Calculated properties

C18H14O2S2 in P-1, at a pressure of 1 GPa by SCC-DFTB+LJ (tight binding) (remark: doubtful) → hole eff. mass (directional harmonic avg.) 4.215 mₑ